Crystal & System & Theory & Diagonal element of the isotropic on-site force-constant matrix of Cr [eV/Å²] \\
\hline
cubic diamond (carbon) & Cr_C center, charge q = 0, 2S = 2 & DFT (r2SCAN) & 38.4 \\
c-boron arsenide & Cr_B center, +1 charge state with 2 unpaired e⁻ & DFT (r2SCAN) & 17.3 \\